Relaxed structures from a DFT study of the reaction RuCl4* → RuCl3* + Cl* on Ru/Si-terminated CsCl-type RuSi(110) precovered with 12.3 H per nm²

They can include metastable forms and reference structures, such as a clean host or a free molecule. Learned potentials proposed many of the starting structures, and made any amorphous part.

A slab (H12Ru32Si32), relaxed in rev-vdW-DF2 with the first 32 atoms held:
76
Lattice="10.1525 0 0 -3.3842 9.5719 0 0 0 25" pbc="T T F"
Ru 0.846 1.196 6
Si 3.384 1.196 6
Ru 5.922 1.196 6
Si 8.46 1.196 6
Si 0 3.59 6
Ru 2.538 3.59 6
Si 5.076 3.59 6
Ru 7.614 3.59 6
Ru -0.846 5.982 6
Si 1.692 5.982 6
Ru 4.23 5.982 6
Si 6.768 5.982 6
Si -1.692 8.375 6
Ru 0.846 8.375 6
Si 3.384 8.375 6
Ru 5.922 8.375 6
Si 0 0 8.072
Ru 2.538 0 8.072
Si 5.076 0 8.072
Ru 7.614 0 8.072
Ru -0.846 2.393 8.072
Si 1.692 2.393 8.072
Ru 4.23 2.393 8.072
Si 6.768 2.393 8.072
Si -1.692 4.786 8.072
Ru 0.846 4.786 8.072
Si 3.384 4.786 8.072
Ru 5.922 4.786 8.072
Ru -2.538 7.179 8.072
Si 0 7.179 8.072
Ru 2.538 7.179 8.072
Si 5.076 7.179 8.072
Ru 0.809 1.226 10.125
Si 3.374 1.173 10.149
Ru -0.842 5.985 10.107
Si -1.652 8.395 10.139
Ru 0.882 8.361 10.085
Ru 5.907 8.382 10.131
Ru 5.909 1.202 10.182
Si 8.473 1.19 10.195
Si -0.018 3.579 10.185
Ru 2.574 3.557 10.153
Si 5.069 3.589 10.206
Ru 7.6 3.612 10.189
Si 1.673 6.005 10.171
Ru 4.26 5.958 10.156
Si 6.769 5.983 10.17
Si 3.394 8.386 10.187
Ru 2.534 0.005 12.087
Si 6.817 2.364 12.137
Si 1.692 2.402 12.212
Ru 0.846 4.778 12.165
Si 3.325 4.832 12.152
Si -1.64 4.86 12.233
Ru -2.527 7.208 12.158
Ru 2.532 7.196 12.184
Si 5.067 7.183 12.211
Si 1.652 9.511 12.217
Si 6.771 9.553 12.218
Ru 9.306 2.386 12.283
Si -0.023 7.143 12.317
Ru 4.246 9.568 12.269
Ru 4.225 2.361 12.367
Ru 5.911 4.798 12.376
H 5.046 3.57 13.375
H 6.882 0.514 13.622
H -0.085 1.86 13.633
H 3.233 2.687 13.635
H 8.575 2.919 13.643
H 5.003 9.012 13.611
H 4.826 1.55 13.655
H 6.834 4.451 13.675
H 5.256 5.555 13.668
H 1.09 4.614 13.775
H 2.842 6.961 13.781
H -2.512 7.302 13.792
